Simulation summary

We ran r2SCAN with spin–orbit coupling on Co3FeTi2 (P-3m1, No. 164) and found that its magnetic anisotropy field HK is 0.44 T.